First-principles data

## the gas-phase reaction BF(OH)2 → BF(OH) + OH
ωB97M-V//PBE0-D3(BJ) results
remark: not checked against measurements
bond dissociation enthalpy at 298 K: 622.9 kJ/mol
Gibbs energy of reaction at 298 K and 1 bar: 574 kJ/mol
Gibbs energy of reaction at 500 K and 1 bar: 541 kJ/mol
Gibbs energy of reaction at 700 K and 1 bar: 508 kJ/mol

## amorphous In-Ga-Zn-O (In:Ga:Zn = 4:1:1), O atom (bonded to 2 In, 1 Ga and 1 Zn; 3.56 Å from the defect) at interstitial H (charge +1; as a hydroxyl; nearest metals Zn at 2.3 Å, In at 2.6 Å, Ga at 2.7 Å, In at 2.7 Å and In at 2.9 Å)
HSE06 on r2SCAN geometries results
remark: such values missed their lab check; a learned potential made the glass; includes a lasting rearrangement of the glass
quadrupole coupling C_Q of ¹⁷O: 3.50 MHz

## pristine (100) surface of TiN, reaction MoCl5 → MoCl4* + Cl* at a full inhibitor layer of pyrrole (bound by pyrrole → C4H4N* + ½ H2; 3.9 per nm²), less one molecule per cell,, simulation cell cross-section 1.78 nm²
rev-vdW-DF2//r2SCAN+rVV10 results
remark: not checked against measurements; from a constrained structure, not a true saddle; the inhibitors move aside, over an unknown barrier
transition-state energy (relative to the separated reactants): -2.33 eV
shift of the transition-state energy by the inhibitor (inhibited less uninhibited surface, each at its best site): 2.50 eV

## antiperovskite Sc3InN in Pm-3m, r2SCAN structure
r2SCAN + spin-orbit coupling results
mean Fermi velocity: 3.56 ×10⁵ m/s

## H2O2 on unpassivated, bare Mo(110), coverage 0.89 per nm², reacted: split into 2 × OH (on Mo), 1 O-O bond opened
rev-vdW-DF2 results
remark: the same calculation in r2SCAN+rVV10 missed its lab check
reactive adsorption energy from the gas (negative if exothermic): -6.29 eV

## perovskite (CaTiO3)_8 containing 1 substitutional Mg at Ca positions, stress-free, space group Pm
HSE06 on r2SCAN+rVV10 geometries results
remark: not checked against measurements
calculated band gap: 3.97 eV

## bare InP(110), F atom (bonded to P of the surface) of reacted XeF2 (split into Xe (with no bond to the surface), F (on P) and F (on In)), coverage 0.68 per nm²
HSE06 ΔSCF on r2SCAN+rVV10 geometries results
remark: not checked against measurements; other products may be lower
core-level F 1s binding-energy shift (relative to F bonded to Xe in gaseous XeF2): -0.54 eV

## amorphous In-Ga-Zn-O (In:Ga:Zn = 1:1:2), Ga atom (neighbours O at 1.80, 1.85 and 1.87 Å; nearest metal Zn at 2.79 Å; 1.86 Å from the defect) with the most spin in its sphere at an O vacancy (charge +1; the missing O was bonded to 2 In, 1 Ga and 1 Zn; nearest metals Ga at 1.9 Å, In at 2.1 Å, Zn at 2.5 Å, In at 2.7 Å and Ga at 3.0 Å)
LAK on r2SCAN geometries results
remark: a learned potential made the glass; this form is never the stable one in HSE06
net s spin on the atom (in its PAW sphere): 0.055 electrons
net p spin on the atom (in its PAW sphere): 0.069 electrons
net d spin on the atom (in its PAW sphere): 0.008 electrons

## bulk In2O3 in Ia-3, etch reaction 1/2 In2O3(s) + 3 HCl(g) + 2 NMe3(g) → InCl3(NMe3)2(g) + 1.5 H2O(g)
RPBE//r2SCAN+rVV10 results
remark: only r2SCAN+rVV10 has a lab check's verdict
overall reaction energy per atom removed: -2.54 eV

## Ru vacancy in a stack of amorphous Al2O3 between Ru(0001) electrodes, electrode plane in contact with the oxide, interface 1, first shell of 1 O + 9 Ru, defect coverage 10.5×10¹³ cm⁻²
r2SCAN results
remark: one site in one model; includes a wider rearrangement of the stack; only its sign was checked against measurements
shift of the electron barrier (positive if the effective work function rises): -0.07 eV

## CoCl/CoSi2(111) (Si-terminated, Si precoverage 16.1 nm⁻²), cell cross-section 1.12 nm^2
optB88-vdW//rev-vdW-DF2 results
remark: the same calculation in rev-vdW-DF2 missed its lab check on clean surfaces
formation energy (against Co(s), HCl(g) and H2(g)): -0.89 eV
change in adsorption energy from the clean surface (positive if weaker): 0.29 eV

## α-cristobalite SiO2(101) with 4.9 single silanols per nm², ordered monolayer of the silanetriol C11H24O3Si (O-H* + R-Si(OH)3 → O-Si(OH)2R* + H2O, R = undec-10-enyl), 4.9 molecules per nm², 2 per cell
rev-vdW-DF2 results
remark: the silanes aren't cross-linked
number of gauche bonds in the tails: 0 per cell
mean number of bonds to the surface: 1 per molecule
mean bond length from the molecule's Si to the surface's O: 1.69 Å

## amorphous InGaZnO4 of low density (4.75 g/cm³), Zn atom (bonded to 4 O; 3.60 Å from the defect) at an O vacancy (charge +2; the missing O was bonded to 1 In and 2 Ga; nearest metals Ga at 1.9 Å, Ga at 2.0 Å, In at 2.4 Å, Ga at 3.3 Å and Ga at 3.5 Å)
HSE06 on r2SCAN geometries results
remark: such values missed their lab check; a learned potential made the glass; the sign means little, as η is near 1
quadrupole coupling C_Q of ⁶⁷Zn: -27.6 MHz

## the gas-phase dissociative ionization e⁻ + tBu → Me2C=CH2⁺ + H + 2 e⁻, parent molecule: tert-butyl radical
ωB97M-V//ωB97X-D3(BJ) results
remark: not checked against measurements
thermochemical threshold energy at 0 K: 10.44 eV

## W (110), bare, reaction HfCl4 → HfCl3* + Cl* at a full inhibitor layer of trimethoxy(propyl)silane (bound by Si(nPr)(OMe)3 → SiC5H13O2* + CH2O* + ½ H2; 2.0 per nm²), simulation cell cross-section 1.48 nm²
r2SCAN+rVV10 results
remark: not checked against measurements; the inhibitors move aside, over an unknown barrier
reaction energy (from the separated reactants to the adsorbed products): -1.40 eV

## wurtzite-phase ZnO (0001) layer between two grounded Nb-terminated NbN (111) contacts, 8 cation planes thick, rock-salt NbN strained to fit the film, single domain, planes counted from the interface that the polarization points away from
r2SCAN+rVV10 results
remark: not checked against measurements; an interface reacted
out-of-plane polar cation-anion offset in cation plane 7: 0.75 Å
out-of-plane polar cation-anion offset in cation plane 8: -1.99 Å

## interstitial hydrogen in amorphous indium gallium zinc oxide (In:Ga:Zn = 5:1:6), N = 162 atoms, sample 2, EF − E_CBM = 0, with respect to ½H2
r2SCAN results
remark: a learned potential made the glass; the activation energy is too high, to judge by measurements
lowest formation energy plus long-range migration barrier (charge +1): -0.33 eV

## a free-standing (010) film of 3 cation layers cut from polar orthorhombic (Pca21) ZrO2, polar axis c, bare
one-shot HSE06 on r2SCAN+rVV10 orbitals and geometries results
remark: not checked against measurements; it may have no barrier to the lower form; only metastable; the k-mesh can miss a band edge
electron affinity (from the bulk band edge, face with the higher vacuum level): 2.93 eV
electron affinity (from the bulk band edge, face with the lower vacuum level): 2.61 eV

## tetragonal germanium oxide, Ni_Ge, lowest formation energy configuration for each q
r2SCAN results
remark: the supercell may bias an open shell's anisotropy; not checked against measurements
slope of the formation energy with tensile biaxial strain in the (001) plane (charge -2, Fermi level at the valence band top): -119 meV/%
slope of the formation energy with tensile strain under uniaxial stress along [100] (charge -2, Fermi level at the valence band top): -31 meV/%

## Ir(111) with one fcc-bound O atom per four top-layer Ir atoms (2×2 periodicity), N atom (bonded to 2 C and Hf, and to Ir of the surface; one of 2 alike) of intact adsorbed Hf(NMe2)4, θ = 0.98 nm⁻²
r2SCAN ΔSCF on r2SCAN+rVV10 geometries results
remark: not checked against measurements
core-level N 1s binding-energy shift (relative to N bonded to 2 C and Hf in gaseous Hf(NMe2)4, after adding the adsorbate-free surface's work function): 0.51 eV
initial-state part of the N 1s shift (relative to N bonded to 2 C and Hf in gaseous Hf(NMe2)4, after adding the adsorbate-free surface's work function): 3.01 eV
final-state (screening) part of the N 1s shift (relative to N bonded to 2 C and Hf in gaseous Hf(NMe2)4, after adding the adsorbate-free surface's work function): -2.50 eV

## clean GaN(10-10), band of the torsion of OH bonded to Ga (one mode per cell) at the reacting site after the step H2O(g) → OH* + H* (at two bonded surface atoms (bare Ga and bare N)), supercell cross-section 1.3 nm²
PBEsol results
remark: not checked against measurements; the product may have lower forms
infrared intensity (per cell, field normal to the surface): 0.0 km/mol

## the reaction Mo((CH3)3CNH)(NH2)* → Mo((CH3)3CN)(NH2)* + H* on Mo/N-terminated β-Mo2N(001)
RPBE//rev-vdW-DF2 results
remark: this method puts whole depositions too far uphill; the program warned about an electronic state
reaction energy (each species adsorbed separately): -0.38 eV

## amorphous Ta2O5 with 4.7 OH per nm², bis(2,4-dimethylpentadienyl)ruthenium adsorbed, 1.27 nm² cell
HSE06-D3(BJ)//r2SCAN+rVV10 results
remark: not checked against measurements; one patch of a glass that a learned potential made; the slab has a lower form
molecular adsorption energy (negative if bound): -1.58 eV

## surface dissociation step O2(ad) → 2 O(ad) on ruthenium(0001) with a pre-existing oxygen coverage of 5.9 atoms per nm², cell cross-section 1.02 nm^2
optB88-vdW//rev-vdW-DF2 results
remark: the same calculation in rev-vdW-DF2 missed its lab check on clean surfaces' barriers; any barrier to entering the layer is left out; no saddle, as the path falls straight to the products; the top lies below the separated reactants or products
energy of the proposed path's top relative to the gas-phase reactant: -2.01 eV